First-principles data

| crystal | space group | functional | ΔH_f [eV per atom] |
|---|---|---|---|
| K2TeSe2 | Immm, #71 | r2SCAN+rVV10 | -0.96 |
| RbAgTa2O6 | Fm-3m, #225 | DFT (LDA) | -2.57 |
| HfTaCN | R3m | DFT (r2SCAN) | -1.24 |
| Hg2Si2O5 | P1, #1 | hybrid DFT (HSE06) | -2.02 |
| CsSmHf2O6 | Pmc21, #26 | DFT (r2SCAN) | -3.43 |
| InGeTe3 | R-3, #148 | DFT (r2SCAN) | -0.28 |
| K2CaH2I2 | I4/mmm | optB86b-vdW | -1.04 |
| PtHfSe2S2 | P2/m, #10 | r2SCAN+D4 | -0.99 |